Calculated properties

the potassium copper iron selenide KCuFe₂Se₄ [P2, no. 3] was studied in DFT (r2SCAN), where its formation enthalpy equals -0.66 eV atom⁻¹. Within r²SCAN+rVV10, Cs₃(OH)₃·2H₂O [Amm2, no. 38] is found to have a formation enthalpy of -1.36 eV atom⁻¹. BaSrGdNbO6 [F-43m] was studied in DFT (r2SCAN), where its formation enthalpy equals -3.29 eV atom⁻¹. the sodium manganese selenide Na₆Mn₅Se₈ [C2, no. 5] was studied in DFT (r2SCAN), where its formation enthalpy equals -1.10 eV atom⁻¹. Within DFT (r2SCAN), the Ac-Ni-Sn compound AcNi₂Sn₂ [P2₁/m, no. 11] (no spin) is found to have a formation enthalpy of -0.54 eV atom⁻¹. Within DFT (r2SCAN), Zr2NiS [P21/m] is found to have a formation enthalpy of -1.05 eV atom⁻¹. the gadolinium nickel antimonide Gd₂NiSb₂ [P6₃mc, no. 186] was studied in DFT (r2SCAN), where its formation enthalpy equals -1.06 eV atom⁻¹. Within r²SCAN+D4, the zirconium chloride ZrCl₃ [P6₃/m, no. 176] is found to have a formation enthalpy of -2.04 eV atom⁻¹. As measured, ZrCl3 (phase not stated) has a formation enthalpy of -179 kcal/mol, or -1.94 eV/atom (single crystal, 298.15 K). the Ti-Mn-Ir compound TiMnIr₂ [Fm3̄m, no. 225] was studied in r²SCAN+rVV10, where its formation enthalpy equals -0.77 eV atom⁻¹. Within DFT (r2SCAN), the Ta-Co-Os-Ir compound Ta₂CoOsIr₄ [P4/mmm, no. 123] is found to have a formation enthalpy of -0.56 eV atom⁻¹. Pd3BrCl5 [P-1] was studied in r²SCAN+rVV10, where its formation enthalpy equals -0.62 eV atom⁻¹. the rubidium sodium bismuth oxide RbNaBi₂O₄ [C2, no. 5] was studied in DFT (r2SCAN), where its formation enthalpy equals -1.43 eV atom⁻¹. the tantalum tungsten germanide Ta₄W₃Ge [I4/mcm, no. 140] was studied in DFT (r2SCAN), where its formation enthalpy equals -0.05 eV atom⁻¹. Within DFT (r2SCAN), O₄Pa₂S [R3̄m, no. 166] is found to have a formation enthalpy of -3.39 eV atom⁻¹. the chromium tungsten oxide CrWO₄ [P2/c, no. 13] was studied in DFT (r2SCAN), where its formation enthalpy equals -2.27 eV atom⁻¹. the potassium tungsten nitride K₃WN₃ [C2/m, no. 12] was studied in DFT (r2SCAN), where its formation enthalpy equals -0.51 eV atom⁻¹. the copper scandium sulfide CuScS₂ [P3m1, no. 156] was studied in HSEsol, where its formation enthalpy equals -1.53 eV atom⁻¹. Within DFT (r2SCAN), the lithium mercury arsenide LiHgAs [P6₃mc, no. 186] is found to have a formation enthalpy of -0.35 eV atom⁻¹. Within r²SCAN+D3, CuAuI2 [Cmme] is found to have a formation enthalpy of -0.08 eV atom⁻¹. LiPbF3 [P4mm] was studied in r²SCAN+rVV10, where its formation enthalpy equals -2.83 eV atom⁻¹. Within DFT (r2SCAN), the potassium lithium aluminum hydride K₂LiAlH₆ [P3̄m1, no. 164] is found to have a formation enthalpy of -0.35 eV atom⁻¹. Within DFT (r2SCAN), Cs2AgCuO2 [Pnnm] is found to have a formation enthalpy of -0.96 eV atom⁻¹. the magnesium ruthenium silicide MgRuSi [P6̄2m, no. 189] was studied in DFT (r2SCAN), where its formation enthalpy equals -0.45 eV atom⁻¹. Within DFT (r2SCAN), the Eu-Ag compound Eu₃Ag₂ [P4/mbm, no. 127] is found to have a formation enthalpy of -0.25 eV atom⁻¹.